Simulation summary

Ti4Cu2O (space group Fd-3m), Cd substituting for Cu, 1 in 8 | r2SCAN | electronic density of states near the Fermi level (within about 0.4 eV) 0.650 states/eV per atom | spin polarization near the Fermi level -22.04 % | net spin magnetic moment per cell 8.717 μB | max. atomic spin moment m$_s$ 0.444 μB
platinum nickel germanide (Pt$_2$Ni$_{12}$Ge$_7$) (space group P-6, no. 174), Ga substituting for Ge (site 1 of 3), substituted fraction x = 1/14 | r2SCAN | electronic density of states near the Fermi level (within about 0.4 eV) 0.498 states/eV per atom
titanium telluride (Ti$_3$Te$_2$) (space group I4/mmm, no. 139) | r2SCAN+rVV10 | electronic density of states near the Fermi level (within about 0.4 eV) 0.774 states/eV per atom
NpIr2Si2 (space group P4/nmm) | PBEsol+SOC (remark: not the ground state) | electronic density of states near the Fermi level (within about 0.4 eV) 1.379 states/eV per atom | max. atomic spin moment m$_s$ 2.865 μB | maximum magnitude of the site-projected orbital moment 3.198 μB
V$_6$IrAu intermetallic (space group Pm-3, no. 200) | OFR2 | electronic density of states near the Fermi level (within about 0.4 eV) 1.068 states/eV per atom
lanthanum zinc aluminum germanide (La$_2$Zn$_3$AlGe$_4$) (space group C222, no. 21) | PBEsol | electronic density of states near the Fermi level (within about 0.4 eV) 0.420 states/eV per atom
La$_2$ScIr$_4$Ga$_3$ intermetallic (space group C222, no. 21), Ag substituting for Ir (site 3 of 3), substituted fraction x = 1/12 | PBEsol | electronic density of states near the Fermi level (within about 0.4 eV) 0.568 states/eV per atom
Sr4Fe4O11 (space group Cmmm), S substituting for O (site 1 of 3), 1 in 22 | PBEsol (remark: not the ground state) | electronic density of states near the Fermi level (within about 0.4 eV) 0.354 states/eV per atom | spin polarization near the Fermi level -43.15 % | net spin magnetic moment per cell 27.93 μB | max. atomic spin moment m$_s$ 3.118 μB
CV2 (space group P-3m1), Ir substituting for V, 1 in 18 | PBEsol | electronic density of states near the Fermi level (within about 0.4 eV) 0.582 states/eV per atom
hafnium silicide (Hf$_3$Si) (space group Pm-3n, no. 223), Zr substituting for Hf, substituted fraction x = 1/24 | rev-vdW-DF2 | electronic density of states near the Fermi level (within about 0.4 eV) 1.085 states/eV per atom
Zr2Pd9Cu (space group P4/mmm) | rMS-RPBEl | electronic density of states near the Fermi level (within about 0.4 eV) 0.656 states/eV per atom
hafnium palladium telluride (HfPd$_2$Te$_6$) (space group P-3m1, no. 164), Pt substituting for Pd, substituted fraction x = 1/8 | r2SCAN+D3(BJ)-ATM | electronic density of states near the Fermi level (within about 0.4 eV) 0.447 states/eV per atom